DFT results

Crystal  Space group  Case  Method  Remark  Result  measured
Pt8Ge(100) surface  I4/mmm, no. 139  d_slab = 8.3 Å  HSE06  -  electronic DOS in a window of about ±0.2 eV centered on the Fermi energy 0.738 states/eV per atom  -
Na2SO3  P-3, no. 147  N_{O}, substituted fraction x = 1/18  r²SCAN  -  net spin magnetisation per cell 1 μB; maximum local spin moment 0.249 μB  -
Co2PdGe2(101) surface  P4/mbm, no. 127  d_slab = 8.8 Å  optB88-vdW  -  net magnetization 0.12 μ_B/atom  -
WP2  C2/m  Sr substituting for W, 1 in 12  TM  -  electronic DOS in a window of about ±0.4 eV centered on the Fermi energy 0.342 states/eV per atom  -
BaS3(100) surface  Aea2, no. 41  d_slab = 10.3 Å  HISS  -  E_vac − E_VBM 5.23 eV  -
Au3PdCu2Ca6  Cmmm, no. 65  -  SevenNet-0 (machine-learned potential)  -  transverse elastic wave velocity in the polycrystal 1.690 km/s; θD^el 197.5 K  -
Pb3Al2La2Ge  P3m1, no. 156  -  SevenNet-0 (machine-learned potential)  -  transverse elastic wave velocity in the polycrystal 0.973 km/s; θD^el 107.6 K  -
Sn3Rh2RuMg3  P-62m, no. 189  -  HISS  -  electronic DOS in a window of about ±0.4 eV centered on the Fermi energy 0.345 states/eV per atom  -
PtNiFe  Cmcm, no. 63  -  r²SCAN  -  lattice parameter along the a axis 4.110 Å; b-axis length 7.117 Å; cell parameter along the c axis 5.266 Å; mass density 13.35 g/cm^3; average distance from each atom to its closest neighbor 2.459 Å; mean separation ⟨d⟩ between nickel and its 11 closest neighbors 2.606 Å  -
Ni2PtCo(110) surface  P4mm, no. 99  d_slab = 3.7 Å  HSEsol  -  electronic DOS in a window of about ±0.2 eV centered on the Fermi energy 0.260 states/eV per atom; spin polarization near the Fermi level -15.65 %; maximum local spin moment 2.328 μB  -
Os7Yb4Ge6  Im-3m, no. 229  -  r²SCAN  doubtful  electronic DOS in a window of about ±0.4 eV centered on the Fermi energy 1.667 states/eV per atom  -
reidite (ZrSiO4)  I41/a  -  r²SCAN  -  E_form -3.40 eV per atom  ZrSiO4 (phase not stated): formation enthalpy = -2036 kJ/mol (298 K)
InMg2SrGe  I4mm, no. 107  Au_{Mg}, substituted fraction x = 1/10  PBEsol  -  electronic DOS in a window of about ±0.4 eV centered on the Fermi energy 0.268 states/eV per atom  -
Al3Ru6Ta2Ti  P-3m1, no. 164  V_{Ru}[0] (next to 4 Al and 4 Ta), 36-atom simulation cell  HSE06  -  electronic DOS in a window of about ±0.4 eV centered on the Fermi energy 0.302 states/eV per atom  -
CuCo6  C2/m, no. 12  -  r²SCAN  -  net magnetization 1.57 μ_B/atom  -
Cu2Au3  I4/mmm, no. 139  Li_{Cu}, substituted fraction x = 1/10  MACE-MPA-0 (machine-learned potential)  -  substitution energy -1.07 eV  -
Ag4CaSr3  P4/mmm, no. 123  V_{Sr}[0] (site 1 of 3), 32-atom simulation cell  r²SCAN+SOC  -  electronic DOS in a window of about ±0.4 eV centered on the Fermi energy 0.671 states/eV per atom  -
layered perovskite TiLaNaO4(100) surface  -  d_slab = 9.4 Å  HSE06  -  average distance from each atom to its closest neighbor 2.034 Å; distance between the top and bottom atomic planes of the slab 8.006 Å; separation of the closest pair of atoms 1.696 Å  -
Pb2SO5  C2/m, no. 12  -  r²SCAN  -  mean separation ⟨d⟩ between sulfur and its 4 closest neighbors 1.486 Å  -
In3Mg8  C2/m, no. 12  -  MACE-MPA-0 (machine-learned potential)  -  E_form -0.07 eV per atom  -
Sc2In3La3O12  R3, no. 146  -  r²SCAN  -  E_form -3.01 eV per atom  -
HgLi2HF6(100) surface  C2/m, no. 12  d_slab = 5.6 Å  PET-MAD-S 1.6 (machine-learned potential)  -  surface energy γ 0.25 J/m2  -
InFe3(10-10) surface  P6_3/mmc, no. 194  d_slab = 9.3 Å  SOGGA  -  E_vac − EF 4.41 eV  -
Ni2CoRu(11-20) surface  P-6m2, no. 187  d_slab = 6.4 Å  HSE06  -  computed E_gap 0.00 eV  -